bcc Mo(100) with 3.8 Cl atoms per nm², deposited at random and annealed, mean of 2 samples, 159 Å² surface cell | PBEsol + Boltzmann transport (remark: the same calculation in r2SCAN missed its lab check; the bare face reconstructs in this cell) | degree of diffuse electron scattering, 1 - p (0 when purely specular) 0.745 | dρ/d(1/t) per surface in the thick-film limit 9.12 μΩ cm nm